GeSb2Te4(0001) with a SrO2(001) overlayer
functional: r²SCAN+rVV10
work of separation: 0.35 J/m²
shortest distance across: 3.28 Å
interface dipole: -0.13 eV